DFT results

r²SCAN+rVV10 gives Ag2AsSe5 (P1) a DOS at the Fermi level of 0.45 per eV per atom.
r²SCAN+rVV10 gives orthorhombic CeAm2Po3 (Immm) a DOS at the Fermi level of 0.62 per eV per atom.
r²SCAN gives tetragonal La2Ni3RhSb4 (P-4m2) a DOS at the Fermi level of 0.50 per eV per atom.
r²SCAN predicts that Nb3MoGa2C2 (P3m1) has a DOS at the Fermi level of 0.40 per eV per atom.
r²SCAN+U+rVV10 predicts that trigonal Cs2KNiBr6 (P-3m1) has a DOS at the Fermi level of 0.22 per eV per atom.
r²SCAN predicts that zeta-FeZn13 has a DOS at the Fermi level of 0.23 per eV per atom.
r²SCAN gives rhombohedral BaAu6Si (R-3m) a DOS at the Fermi level of 0.35 per eV per atom.
r²SCAN predicts that orthorhombic CaIn3Sn (Cmcm) has a DOS at the Fermi level of 0.36 per eV per atom.
r²SCAN predicts that tetragonal Mg5Rh4Ir (P4/mmm) has a DOS at the Fermi level of 0.52 per eV per atom.
r²SCAN predicts that Sc3V2Si3 (P63/mcm) has a DOS at the Fermi level of 0.29 per eV per atom.
r²SCAN+rVV10 gives monoclinic AgBi2 (C2/m) a DOS at the Fermi level of 0.41 per eV per atom.
r²SCAN gives cubic Pd6AuBi (Fm-3m) a DOS at the Fermi level of 0.58 per eV per atom.
r²SCAN gives orthorhombic Hf5Rh6Au (Immm) a DOS at the Fermi level of 0.49 per eV per atom.
r²SCAN predicts that cubic YPt4Au (F-43m) has a DOS at the Fermi level of 0.47 per eV per atom.
r²SCAN predicts that tetragonal Pd6BiTe (P4/mmm) has a DOS at the Fermi level of 0.86 per eV per atom.
r²SCAN gives orthorhombic Zr6Co5Cu (Immm) a DOS at the Fermi level of 0.55 per eV per atom.
r²SCAN gives rhombohedral Sc2GeTe (R3m) a DOS at the Fermi level of 0.16 per eV per atom.
r²SCAN predicts that orthorhombic VNiAs (Pnma) has a DOS at the Fermi level of 0.41 per eV per atom.
r²SCAN predicts that monoclinic Ti4Ta2C3As3 (C2/c) has a DOS at the Fermi level of 0.35 per eV per atom.
r²SCAN gives cubic ScHfCo2 (Fm-3m) a DOS at the Fermi level of 0.36 per eV per atom.
r²SCAN gives hexagonal SmPd2Al3 (P6/mmm) a DOS at the Fermi level of 0.40 per eV per atom.
r²SCAN gives orthorhombic Sc2HfCo2 (Cmmm) a DOS at the Fermi level of 0.50 per eV per atom.
r²SCAN predicts that tetragonal TaNbW2 (P4/mmm) has a DOS at the Fermi level of 0.70 per eV per atom.
r²SCAN+U predicts that Ba2FeSnO6 (Fm-3m) has a DOS at the Fermi level of 0.20 per eV per atom.